First-principles data

Compound  Space group  Functional  Bulk modulus B_0 [GPa]
InBO2  P41, No. 76  r²SCAN  23
L21 Fe2VGe  -  r²SCAN  182
Sc8N7  Fm-3m, No. 225  PBEsol  191
Al2GeSe  I-42d, No. 122  r2SCAN+rVV10  65